compound	space group	system	lab value	functional	result
2H-SiC	P6_3mc	(10-10) in-plane biaxial strain of -1.5%	unstrained SiC (3C, F-43m): smallest direct gap = 6.0 eV (298 K)	GGA-PBEsol	calculated lowest direct bandgap 3.771 eV
LaLu3S4	Pm-3m	-	-	GGA-PBEsol	formation enthalpy -1.9 eV/atom